formula & symmetry & functional & magnetization M [μ_B/atom] \\
\hline
Li$_{4}$WO$_{5}$ & I4 & DFT-r2SCAN & 0.0 \\